## HgTaS2 (space group Pmc21), wavelength: 1425, thickness: 10
r²SCAN results
ΔR between polarizations at 1425 nm: 57 points